When the reaction Zn-O + H2O → Zn-OH + H-O of one molecule with one Zn-O bond in vitreous ZnSnO3 (at one 1.98 Å bond picked for a low product, with the attacked Zn bonded to 5 O, and the leaving O to 2 Zn and 2 Sn at angles of 94°, 102° and 108° to the bond) is calculated with rev-vdW-DF2 on r²SCAN+rVV10 geometries (remark: the same calculation in r2SCAN+rVV10 missed its lab check on reaction energies; a learned potential made the glass; other bonds change too; the search is unsure in glasses with a metal; the attacked bond doesn't fully break), the reaction energy ΔE referenced to the isolated molecule and the bare glass, negative if favorable is -0.20 eV. We ran r²SCAN+rVV10//rev-vdW-DF2 on the reaction CH3CNC(CH2)CH2* → CH3CNC(CH)CH2* + H* on Al/Cu-terminated θ-CuAl2(101) (remark: not checked against measurements) and found that its reaction energy for separately adsorbed reactants and products is 0.55 eV.